* CsPt4InSn4 in P-6m2: r2SCAN+rVV10 mean surface energy of the equilibrium shape 0.68 J/m², share of the equilibrium shape on its main form of face 44 %, flatness of the equilibrium shape 1.74, elongation of the equilibrium shape 1, sphericity of the equilibrium shape 0.87, formation energy of a 5 nm particle -0.336 eV per atom
* AgGa4As3Se2 in I-4m2: r2SCAN+rVV10 formation energy -0.46 eV per atom
* Sr2Pt2Al in P3121: r2SCAN volume 23.9 Å³ per atom
* Ru3GaAs2 in Pnma: r2SCAN+rVV10 net magnetic moment 0.00 μB per atom
* MgInI3 in R-3: HSE06+D3 formation energy -0.83 eV per atom
* LaSiC6 in Pmmn: r2SCAN+D4 density 4.06 g/cm³, energy above competing phases 32 meV/atom, states at Fermi level 0.23 per eV per atom
* ZnPtTeO6 in P312: r2SCAN formation energy -1.04 eV per atom
* SiTe in P63mc: HSE06 calculated band gap 0.00 eV [experiment: SiTe (amorphous): optical gap 1.24 eV (mobility edge to mobility edge transition, pump-probe reflectivity)]
* (100) GeAs2O5 surface in P21: r2SCAN surface energy 0.11 J/m²
* (101) MoCu2Zn6Sn7As16 surface in P-4: RPBE (remark: relaxed again to a volume 9% larger than its try's) adsorption energy of H by RPBE -0.62 eV
* RhTi4Se8 in P-3m1: r2SCAN formation energy -1.20 eV per atom
* (100) NbV2O6 surface in P42/mnm: r2SCAN work function 5.88 eV